First-principles data

The band of the O-H stretch of OH bonded to Zr (the 3rd highest in wavenumber of 3 such; one mode per cell) at the reacting site before the step Zr-O-H* + Hf(NMe2)4 → Zr-O-Hf(NMe2)3* + HNMe2 (earlier: ZrCl4 binds at O-H and loses Cl as HCl, then H2O replaces the grafted group's Cl with OH, releasing HCl (three times)) on (101)-oriented alpha-cristobalite SiO2 with 4.9 Q3 Si-OH surface sites per nm² (computational cell 1.6 nm² in area) was studied in r2SCAN+rVV10 (remark: such values missed their lab check in r2SCAN+rVV10), where its harmonic normal-mode frequency equals 3801 cm-1, its anharmonic wavenumber ν̃_anh (Morse approximation) equals 3617 cm-1 and its harmonic freq. (deuterated, H → D) equals 2766 cm-1.